Computed values

Task: estimate the DD-RSH-CAM result for interstitial Mn (Mn<sub>i</sub>) in zircon-type HfSiO<sub>4</sub>.
Answer: shortest Mn–O separation, defect charge -3 2.02 angstrom